Calculated properties

Compound  Symmetry  Functional  Result
orthorhombic ZnCd4Mg3O8  Pmm2, No. 25  MACE-MPA-0 (machine-learned potential)  Hill shear modulus 57.44 GPa; VRH Young's modulus 151.0 GPa; polycrystalline Poisson's ratio ν (Hill average) 0.314
PtSCl2  P-1  r2SCAN+rVV10  Hill shear modulus 11.98 GPa; VRH Young's modulus 30.64 GPa; polycrystalline Poisson's ratio ν (Hill average) 0.279
Sc4N2O3  C2/m  MACE-MPA-0+D3(BJ) (machine-learned potential)  Hill shear modulus 84.91 GPa; VRH Young's modulus 215.9 GPa; highest Γ-point phonon frequency of the simulation cell 727.8 cm⁻¹; polycrystalline Poisson's ratio ν (Hill average) 0.272; vL (polycrystal) 8.352 km s⁻¹; transverse wave speed cT in a polycrystalline solid 4.677 km s⁻¹
tetragonal AuMoZr2  P4/mmm, No. 123  PET-OMAD-S (machine-learned potential)  Hill shear modulus 41.20 GPa; VRH Young's modulus 112.6 GPa; elastic stiffness c11 195.0 GPa; elastic stiffness c12 124.0 GPa; elastic stiffness c13 116.2 GPa; elastic stiffness c33 165.2 GPa
monoclinic Ag2KCs3Sb2  Pm, No. 6  r2SCAN  Hill shear modulus 6.19 GPa; VRH Young's modulus 16.45 GPa; polycrystalline Poisson's ratio ν (Hill average) 0.328; vL (polycrystal) 2.298 km s⁻¹; transverse wave speed cT in a polycrystalline solid 1.162 km s⁻¹; elastic Debye temperature θD 112.8 K
tetragonal In2Sc3Y2N7  I4mm, No. 107  PET-MAD-S 1.6 (machine-learned potential)  Hill shear modulus 120.8 GPa; VRH Young's modulus 291.3 GPa; elastic stiffness c11 337.7 GPa; elastic stiffness c12 65.10 GPa; elastic stiffness c13 99.19 GPa; elastic stiffness c33 284.2 GPa
Ca2Zn3Ge  Pmc21  PET-OMat-S (machine-learned potential)  Hill shear modulus 30.12 GPa; VRH Young's modulus 74.14 GPa; polycrystalline Poisson's ratio ν (Hill average) 0.231; vL (polycrystal) 4.349 km s⁻¹; transverse wave speed cT in a polycrystalline solid 2.573 km s⁻¹; elastic Debye temperature θD 306.5 K
tetragonal Sc4AsSe4  I4/m, No. 87  PET-OMAD-S (machine-learned potential)  Hill shear modulus 42.50 GPa; VRH Young's modulus 104.3 GPa; elastic stiffness c11 137.1 GPa; elastic stiffness c12 25.16 GPa; elastic stiffness c13 21.79 GPa; elastic stiffness c33 163.8 GPa
D019 Ir3W  -  PET-OMat-S (machine-learned potential)  Hill shear modulus 196.2 GPa; VRH Young's modulus 493.5 GPa; elastic stiffness c11 604.0 GPa; elastic stiffness c12 201.4 GPa; elastic stiffness c13 185.1 GPa; elastic stiffness c33 711.2 GPa
trigonal MoZrN2  P31m, No. 157  PET-OMat-S+D3(BJ) (machine-learned potential)  Hill shear modulus 138.4 GPa; VRH Young's modulus 355.6 GPa; elastic stiffness c11 427.5 GPa; elastic stiffness c12 209.2 GPa; elastic stiffness c13 162.4 GPa; elastic stiffness c33 556.9 GPa
trigonal Co7Ru5  P3m1, No. 156  MACE-MPA-0 (machine-learned potential)  Hill shear modulus 123.5 GPa; VRH Young's modulus 314.8 GPa; elastic stiffness c11 427.7 GPa; elastic stiffness c12 156.1 GPa; elastic stiffness c13 124.2 GPa; elastic stiffness c33 426.0 GPa
V11Co  Immm  MEAM (force field)  Hill shear modulus 52.43 GPa; VRH Young's modulus 141.7 GPa; polycrystalline Poisson's ratio ν (Hill average) 0.351; vL (polycrystal) 5.994 km s⁻¹; transverse wave speed cT in a polycrystalline solid 2.872 km s⁻¹; elastic Debye temperature θD 404.0 K
CsRbOsO4  I-4  LDA  Hill shear modulus 2.30 GPa; VRH Young's modulus 6.63 GPa; highest Γ-point phonon frequency of the simulation cell 900.6 cm⁻¹; polycrystalline Poisson's ratio ν (Hill average) 0.443; vL (polycrystal) 2.200 km s⁻¹; transverse wave speed cT in a polycrystalline solid 0.702 km s⁻¹
monoclinic Pb2RuCaO6  P21/c, No. 14  SevenNet-l3i5 (machine-learned potential)  Hill shear modulus 34.15 GPa; VRH Young's modulus 92.26 GPa; highest Γ-point phonon frequency of the simulation cell 606.5 cm⁻¹; polycrystalline Poisson's ratio ν (Hill average) 0.351; vL (polycrystal) 4.432 km s⁻¹; transverse wave speed cT in a polycrystalline solid 2.125 km s⁻¹
cubic Sn6SiO8  F-43m, No. 216  PBEsol  Hill shear modulus 21.28 GPa; VRH Young's modulus 54.68 GPa; elastic stiffness c11 61.51 GPa; elastic stiffness c12 32.85 GPa
orthorhombic HfCs2Br2Cl3I  Fmm2, No. 42  PET-OMat-S+D3(BJ) (machine-learned potential)  Hill shear modulus 5.82 GPa; VRH Young's modulus 14.90 GPa; highest Γ-point phonon frequency of the simulation cell 297.1 cm⁻¹; formation energy referenced to the I4mm phases of Cs2HfBr5I and Cs2HfCl5I 2.576 meV atom⁻¹; polycrystalline Poisson's ratio ν (Hill average) 0.280; vL (polycrystal) 2.094 km s⁻¹
monoclinic Zn6AuAgIr  Cm, No. 8  SevenNet-l3i5 (machine-learned potential)  Hill shear modulus 16.37 GPa; VRH Young's modulus 46.90 GPa; highest Γ-point phonon frequency of the simulation cell 174.7 cm⁻¹; formation energy referenced to the C2/m phases of IrAu2Zn6 and IrAg2Zn6 -4.970 meV atom⁻¹; polycrystalline Poisson's ratio ν (Hill average) 0.433; vL (polycrystal) 3.573 km s⁻¹
orthorhombic TiSi6C7  Imm2, No. 44  PBEsol  Hill shear modulus 134.5 GPa; VRH Young's modulus 333.0 GPa; polycrystalline Poisson's ratio ν (Hill average) 0.238
tetragonal AlPdMg4  I422, No. 97  MACE-MPA-0 (machine-learned potential)  Hill shear modulus 20.96 GPa; VRH Young's modulus 56.05 GPa; elastic stiffness c11 73.52 GPa; elastic stiffness c12 59.86 GPa; elastic stiffness c13 36.43 GPa; elastic stiffness c33 103.5 GPa
monoclinic Ta3Si5Ge  C2, No. 5  PET-OMat-S (machine-learned potential)  Hill shear modulus 123.8 GPa; VRH Young's modulus 300.5 GPa; highest Γ-point phonon frequency of the simulation cell 394.5 cm⁻¹; formation energy referenced to the P6422 phases of TaSi2 and TaGe2 12.26 meV atom⁻¹; polycrystalline Poisson's ratio ν (Hill average) 0.214; vL (polycrystal) 6.046 km s⁻¹
AgCuAl4  P3m1  SevenNet-l3i5 (machine-learned potential)  Hill shear modulus 25.04 GPa; VRH Young's modulus 68.68 GPa; elastic stiffness c11 118.6 GPa; elastic stiffness c12 74.93 GPa; elastic stiffness c13 69.47 GPa; elastic stiffness c33 138.1 GPa
monoclinic PdBaSeS  P21/m, No. 11  PBEsol  Hill shear modulus 16.18 GPa; VRH Young's modulus 42.89 GPa; highest Γ-point phonon frequency of the simulation cell 314.9 cm⁻¹; formation energy referenced to the Cmcm phases of BaPdS2 and BaPdSe2 3.395 meV atom⁻¹; polycrystalline Poisson's ratio ν (Hill average) 0.326; vL (polycrystal) 3.321 km s⁻¹
CaMg2S3  Immm  PET-OMat-S (machine-learned potential)  Hill shear modulus 43.77 GPa; VRH Young's modulus 107.5 GPa; polycrystalline Poisson's ratio ν (Hill average) 0.228; vL (polycrystal) 6.917 km s⁻¹; transverse wave speed cT in a polycrystalline solid 4.108 km s⁻¹; elastic Debye temperature θD 501.2 K
trigonal Bi2AcLi2Rb  P-3m1, No. 164  MACE-MPA-0 (machine-learned potential)  Hill shear modulus 13.22 GPa; VRH Young's modulus 31.43 GPa; elastic stiffness c11 43.85 GPa; elastic stiffness c12 1.18 GPa; elastic stiffness c13 11.74 GPa; elastic stiffness c33 19.51 GPa